Calculated properties

Crystal; Functional; Remark; dTS(Ti-N), breaking bond [angstrom]; ν‡ (magnitude of the imaginary frequency, fixed slab) [1/cm]; Bader charge on the adsorbate in the transition state (net) [e]; E_ZPE(TS) − E_ZPE(IS) [eV]
reaction Ti(N(CH3)2)2Cl* → Ti(N(CH3)2)Cl* + N(CH3)2* on Si/Ti-terminated Ti5Si3(0001); rev-vdW-DF2; the program warned about an electronic state; 3.46; 28; -0.54; -0.04